Computed values

- Cs2KNiF6 (space group No. 225): DFT-PBEsol theoretical band gap 0.00 eV
- NaAc2RuSe6 (space group No. 225): DFT-HSE06 (remark: not the ground state) theoretical band gap 0.00 eV
- Hf2ZrSiC4 (space group No. 156), P3m1 order with 40% unlike pairs: evGW0@r²SCAN theoretical band gap 1.53 eV
- YCuGe (space group No. 187): rVV10 theoretical band gap 0.00 eV